Calculated properties

r²SCAN predicts that ScAuZn₁₁ (space group C2/m) has an enthalpy of formation of -0.19 eV atom⁻¹.

HSE06 predicts that NaTl3In2Br6 (space group C2/m) has a theoretical minimum direct energy gap of 2.45 eV, a theoretical fundamental gap including spin–orbit effects of 2.29 eV and a theoretical direct gap E_g,dir with spin-orbit coupling included of 2.32 eV.

r²SCAN gives BaGa₂Ge₂ (space group P3̄m1) a Ba 5d PDOS at E_F (states/eV/Ba atom) of 0.11, a Ga 4s PDOS at E_F (states/eV/Ga atom) of 0.049, a Ga 4p PDOS at E_F (states/eV/Ga atom) of 0.061, a Ge 4s PDOS at E_F (states/eV/Ge atom) of 0.015 and a Ge 4p PDOS at E_F (states/eV/Ge atom) of 0.18.

r2SCAN+U predicts that Pr₄V₅Si₄O₂₂ (space group P1̄) has a number of electrons in occupied 2p states per O atom of 5.0 and a normalized first moment of the occupied O 2p projected density of states about the VBM of -4.88 eV.

r2SCAN+rVV10 gives ZnPdCl₆ (space group P3̄1c) an E(VB) − E(VB−1) of 0.00 eV.

r²SCAN gives Rb₂KAsF₆ (space group Fm3̄m) an E_above_hull of 76 meV atom⁻¹, a cohesion energy of 3.71 eV atom⁻¹ and a theoretical density of 3.54 g/cm^3.

HSE06 gives BaLaTi₂O₅ (space group P4/mmm) a theoretical band gap E_g of 0.00 eV.

r2SCAN+U gives FeNbF₆ (space group P1̄) a number of electrons in occupied 3d states per Fe atom of 6.1, a normalized first moment of the occupied Fe 3d projected density of states about the VBM of -4.61 eV, a number of electrons in occupied 4d states per Nb atom of 2.5, a normalized first moment of the occupied Nb 4d projected density of states about the VBM of -5.66 eV, a number of electrons in occupied 2p states per F atom of 5.6 and a normalized first moment of the occupied F 2p projected density of states about the VBM of -6.82 eV.

r2SCAN+rVV10 predicts that NbWTe₄ (space group Cm) has an elastic constant C46 of -17.3 GPa.

r2SCAN+rVV10 predicts that CsNaBa₂I₆ (space group R3) has an enthalpy of formation of -1.82 eV atom⁻¹.

r²SCAN gives Mg₂Rh₃Si (space group Cmmm) a density of states at the Fermi energy of 0.21 per eV per atom.

r²SCAN gives hexagonal perovskite Ba₃ZnRu₂O₉ a mean Bader charge on barium atoms of 1.62 e, a mean Bader charge on zinc atoms of 1.44 e, a mean Bader charge on ruthenium atoms of 2.01 e and a mean Bader charge on oxygen atoms of -1.15 e.

r2SCAN+rVV10 gives C16H14N4O2 (space group P-1) a number of electrons in occupied 2p states per C atom of 2.7, a normalized first moment of the occupied C 2p projected density of states about the VBM of -5.30 eV, a number of electrons in occupied 1s states per H atom of 0.7, a normalized first moment of the occupied H 1s projected density of states about the VBM of -6.41 eV, a number of electrons in occupied 2p states per O atom of 4.7 and a normalized first moment of the occupied O 2p projected density of states about the VBM of -4.69 eV.

r²SCAN predicts that HoNiP (space group P6₃/mmc) has a mean Ho Bader volume of 15.0 Å^3, a mean Ni Bader volume of 14.6 Å^3 and a mean P Bader volume of 19.9 Å^3.

r2SCAN+rVV10 predicts that Cs₂US₃ (space group C2/m) has a magnetic moment of 0.00 μB/atom.

r²SCAN predicts that Tl₂ZrW₃O₁₂ (space group C2) has an electron DOS mass m_de of 4.2 m₀, a N_c at room temperature of 2.2e+20 per cm³, an energy separation between the two lowest conduction bands of 0.42 eV, a hole effective mass of 3.4 m₀, a density of states effective mass of holes of 8.3 m₀ and a N_V (300 K) of 6e+20 per cm³.

r²SCAN predicts that BaCN₂ (space group R3̄m) has an enthalpy of formation of -0.93 eV atom⁻¹. As measured, BaCN2 (phase not stated) has a formation enthalpy of -63.6 kcal/mol (298 K).

r²SCAN predicts that BaPd(SeO3)2 (space group C2/c) has a number of electrons in occupied 5p states per Ba atom of 5.9, a normalized first moment of the occupied Ba 5p projected density of states about the VBM of -11.32 eV, a number of electrons in occupied 4d states per Pd atom of 8.5, a normalized first moment of the occupied Pd 4d projected density of states about the VBM of -1.78 eV, a number of electrons in occupied 4p states per Se atom of 2.1 and a normalized first moment of the occupied Se 4p projected density of states about the VBM of -5.66 eV.

r²SCAN predicts that Ti8PtAg3 (space group P4/mmm) has a reflection dip wavelength λ_dip of 580 nm and a reflectance at the local minimum of the reflection spectrum of 58 %.

r²SCAN predicts that V₄SiC₂ (space group Cmcm) has a V_zz(Si) of -0.75 ×10²¹ V/m², a (V_xx − V_yy)/V_zz at the Si site of 0.29, a V_zz(C) of -0.74 ×10²¹ V/m² and a (V_xx − V_yy)/V_zz at the C site of 0.29.

r2SCAN+rVV10 gives BaSrPt (space group C2/m) a number of electrons in occupied 5p states per Ba atom of 6.0, a barium 5p band centre (filled states only, Fermi level at zero) of -14.02 eV, a number of electrons in occupied 5d states per Pt atom of 9.6 and a platinum 5d band centre (filled states only, Fermi level at zero) of -2.90 eV.

r²SCAN gives MoCo₃Ga₂ (space group P4/mmm) a slope of ln(magnetic moment) vs. ln(volume) of 3.23 and a bulk modulus −V(∂P/∂V) of 170 GPa.

r²SCAN predicts that BaLaON (space group Pca2₁) has an enthalpy of formation of -2.09 eV atom⁻¹.

r²SCAN predicts that Pd₂ScF₈ (space group C2/m) has an elastic constant C11 of 124 GPa, an elastic constant C12 of 33.1 GPa, an elastic constant C13 of 25.8 GPa, an elastic constant C22 of 158 GPa, an elastic constant C23 of 20.4 GPa and an elastic constant C33 of 76.1 GPa.